DFT results

r2SCAN meta-GGA predicts that Gd2VZnAs2O2 [P-4m2] has a reflectance (λ = 450 nm) of 31 %, a reflectance (λ = 550 nm) of 26 %, a reflectance (λ = 633 nm) of 24 % and a reflectance (λ = 650 nm) of 24 %.
r2SCAN meta-GGA predicts that TiW4B6 [Cmmm] has a reflectance (λ = 450 nm) of 51 %, a reflectance (λ = 550 nm) of 59 %, a reflectance (λ = 633 nm) of 64 % and a reflectance (λ = 650 nm) of 65 %.